Task: estimate the ωB97M-V//ωB97X-D3(BJ) result for the gas-phase ligand exchange Ir(Me-amd)(CO)2 + SiH3N(CH3)2 → Ir(N(CH3)2)(CO)2 + SiH3N(C(CH3)(NCH3))(CH3) (Me-amd: N,N'-dimethylacetamidinate) (remark: not checked against measurements; a far lower saddle may exist).
Answer: H(TS) − ΣH(isolated starting reactants) at 298 K for step 1 of 2 on the singlet path 20.3 kJ/mol

Q: What does ωB97M-V//ωB97X-D3(BJ) give for the protonolysis reaction W(OH)3Br2(g) + H2O(g) → W(OH)4Br(g) + HBr(g) (remark: this method missed its lab check on activation energies; strong spin-orbit coupling is left out)?
A: The transition-state enthalpy at 298 K relative to the separated reactants, doublet path, step 2 of 2 is -8.0 kJ/mol.

Task: estimate the PBE0-D3(BJ)//ωB97X-D3(BJ) result for the gas-phase ligand-exchange reaction Ni(acac)2 + SiCl4 → Ni(acac)Cl + SiCl3OC(CH3)(CHC(CH3)(O)) (acac: acetylacetonate) (remark: not checked against measurements; a ground state's spin is unsure).
Answer: TS enthalpy at 298 K vs. separated reactants (triplet path, step 1 of 2) 7.3 kJ/mol

Q: What does CCSD(T)//ωB97X-D3(BJ) give for the gas-phase protolysis RuHF4 + H2 → RuH2F3 + HF (remark: the same calculation in ωB97M-V missed its lab check on activation energies; a lower saddle may exist; one step's saddle wasn't found in DFT; its basis overbinds saddles with such heavy atoms, so the barrier is probably too low)?
A: The relative enthalpy of the transition state at 298 K, quartet path, step 1/2, versus separated reactants is 193.7 kJ/mol.

Q: What does ωB97M-V//ωB97X-D3(BJ) give for the gas-phase ligand exchange Co(CH2CHCH2)(CO)3 + TiCl4 → CoCl(CO)3 + Ti(CH2CHCH2)Cl3 (remark: not checked against measurements)?
A: The TS enthalpy at 298 K vs. separated reactants (triplet path, step 2 of 2) is 22.2 kJ/mol.

Q: What does CCSD(T)//ωB97X-D3(BJ) give for the gas-phase ligand-exchange reaction IrCl(CO)3 + SiH2Cl2 → IrH(CO)3 + SiHCl3 (remark: not checked against measurements; its basis overbinds saddles with such heavy atoms, so the barrier is probably too low)?
A: The H(TS) − ΣH(isolated starting reactants) at 298 K for step 1 of 2 on the singlet path is 17.4 kJ/mol.

Task: estimate the PBE0-D3(BJ)//ωB97X-D3(BJ) result for the protonolysis reaction IrF6(g) + PH3(g) → Ir(PH2)F5(g) + HF(g) (remark: the same calculation in ωB97M-V missed its lab check on activation energies; strong spin-orbit coupling is left out).
Answer: relative enthalpy of the transition state at 298 K, quartet path, step 2/2, versus separated reactants 33.1 kJ/mol

Task: estimate the r²SCAN-D4//ωB97X-D3(BJ) result for the protonolysis reaction Mo(CH2CHCH2)4(g) + HI(g) → Mo(CH2CHCH2)3I(g) + CH3CHCH2(g) (remark: the same calculation in ωB97M-V missed its lab check on activation energies).
Answer: H(TS) − ΣH(isolated starting reactants) at 298 K for step 2 of 2 on the singlet path 22.9 kJ/mol

Task: estimate the CCSD(T)//ωB97X-D3(BJ) result for the gas-phase ligand-exchange reaction TaH2Br3 + AlH3 → TaH3Br2 + AlH2Br (remark: not checked against measurements; its basis overbinds saddles with such heavy atoms, so the barrier is probably too low).
Answer: H(TS) − ΣH(isolated starting reactants) at 298 K for step 1 of 2 on the singlet path -117.5 kJ/mol

Task: estimate the r²SCAN-D4//ωB97X-D3(BJ) result for the gas-phase reaction CoCp(CO)2 + SiF(OSiH3)3 → CoF(CO)2 + Si(OSiH3)3(cyclo[CHCHCHCHCH]) (second reactant: a molecular model of a fluoride; surface modeled: silica) (remark: not checked against measurements; another of the model's groups binds in the highest saddle, which may lie too low).
Answer: H(TS) − ΣH(isolated starting reactants) at 298 K for step 1 of 2 on the singlet path 197.8 kJ/mol

Task: estimate the ωB97M-V//ωB97X-D3(BJ) result for the gas-phase ligand-exchange reaction ReF6 + AlH(CH3)2 → ReHF5 + Al(CH3)2F (remark: not checked against measurements; strong spin-orbit coupling is left out).
Answer: transition-state enthalpy at 298 K relative to the separated reactants, doublet path, step 1 of 2 -7.8 kJ/mol